Task: estimate the r2SCAN+U+rVV10 result for Cs<sub>4</sub>MnCl<sub>6</sub> (P4/mnc, tetragonal) (remark: the magnetic order is undecided).
Answer: largest atom-resolved magnetic moment 4.48 μ_B, J<sub>s</sub> 0.15 T and lowest energy among non-FM spin configurations, referenced to FM 0.0 meV per magnetic atom

Q: What does r2SCAN+U give for MgNiZrO<sub>4</sub> (P4/nmm, tetragonal)?
A: The largest atom-resolved magnetic moment is 1.66 μ_B, the J<sub>s</sub> is 0.00 T and the lowest energy among non-FM spin configurations, referenced to FM is -88 meV per magnetic atom.

Task: estimate the r²SCAN result for YMoO3 (Pnma).
Answer: largest atom-resolved magnetic moment 1.50 μ_B, J<sub>s</sub> 0.00 T and lowest energy among non-FM spin configurations, referenced to FM -156 meV per magnetic atom

Q: What does r²SCAN give for MnFe<sub>2</sub>IrB<sub>2</sub> (I4<sub>1</sub>md, tetragonal)?
A: The largest atom-resolved magnetic moment is 2.99 μ_B, the J<sub>s</sub> is 0.00 T, the magnitude of the spin polarization at the Fermi level is 0.00 % and the lowest energy among non-FM spin configurations, referenced to FM is -11 meV per magnetic atom.

Q: What does r²SCAN give for CoPb (Immm) (remark: the magnetic order is undecided)?
A: The largest atom-resolved magnetic moment is 2.00 μ_B, the J<sub>s</sub> is 0.50 T, the magnitude of the spin polarization at the Fermi level is 42 % and the lowest energy among non-FM spin configurations, referenced to FM is 1 meV per magnetic atom.

Task: estimate the r2SCAN+U result for Mn2BO4 (Pnma) (remark: the magnetic order is undecided).
Answer: largest atom-resolved magnetic moment 4.23 μ_B, J<sub>s</sub> 0.00 T and lowest energy among non-FM spin configurations, referenced to FM -0.8 meV per magnetic atom

Task: estimate the r2SCAN+U result for KCuCl<sub>3</sub> (P4<sub>2</sub>/mbc, tetragonal).
Answer: largest atom-resolved magnetic moment 0.49 μ_B, J<sub>s</sub> 0.00 T and lowest energy among non-FM spin configurations, referenced to FM -120 meV per magnetic atom

Task: estimate the r2SCAN+rVV10 result for Nb<sub>2</sub>VSe<sub>9</sub> (P-1, triclinic) (remark: the magnetic order is undecided).
Answer: largest atom-resolved magnetic moment 1.69 μ_B, J<sub>s</sub> 0.00 T, magnitude of the spin polarization at the Fermi level 0.00 % and lowest energy among non-FM spin configurations, referenced to FM -4 meV per magnetic atom

Task: estimate the r²SCAN result for Hf5Fe2Cu (R-3m) (remark: the magnetic order is undecided).
Answer: largest atom-resolved magnetic moment 1.99 μ_B, J<sub>s</sub> 0.17 T, magnitude of the spin polarization at the Fermi level 42 % and lowest energy among non-FM spin configurations, referenced to FM 3 meV per magnetic atom

Q: What does r²SCAN give for FeIr<sub>2</sub>Zn (Fm-3m, cubic)?
A: The largest atom-resolved magnetic moment is 3.37 μ_B, the J<sub>s</sub> is 0.92 T, the magnitude of the spin polarization at the Fermi level is 51 % and the lowest energy among non-FM spin configurations, referenced to FM is 146 meV per magnetic atom.

Task: estimate the r2SCAN+rVV10 result for CoTiW2S6 (P312) (remark: the magnetic order is undecided).
Answer: largest atom-resolved magnetic moment 0.98 μ_B, J<sub>s</sub> 0.04 T, magnitude of the spin polarization at the Fermi level 27 % and lowest energy among non-FM spin configurations, referenced to FM 0.0 meV per magnetic atom

Experimentally, CaCuO2 (P4/mmm) has an ordered moment of 0.51 μB (for Cu).
Q: What does r2SCAN+U give for CaCuO2 (P4/mmm)?
A: The largest atom-resolved magnetic moment is 0.55 μ_B, the J<sub>s</sub> is 0.00 T and the lowest energy among non-FM spin configurations, referenced to FM is -146.8 meV per magnetic atom.